First-principles data

Formula & Symmetry & Case & Functional & Remark & Result & expt. \\
\hline
CaFeCoP$_2$(100) slab & I$\bar{4}$m2 & thickness t = 7.6 Å & r²SCAN & doubtful & DOS near E$_F$ (about ±0.2 eV) 0.903 states/eV per atom & - \\
WC-type TaN(11$\bar{2}$0) slab & - & thickness t = 5.9 Å & PBE & - & vacuum work function 4.44 eV & TaN (phase not stated): work function 4.3 eV (film, approximate, gate metal) \\